| compound | symmetry | case | functional | remark | vertical emission energy for radiative electron capture at charge state 0 [eV] | Franck-Condon photoionization energy for electron release from charge -1 [eV] |
|---|---|---|---|---|---|---|
| monoclinic HfO2 | P21/c | Nb on Hf's site next to interstitial H, net spin 0 μB at charge 0 and 1 μB at charge -1 | r2SCAN meta-GGA | such energies were too low in their lab check | 0.17 | 1.84 |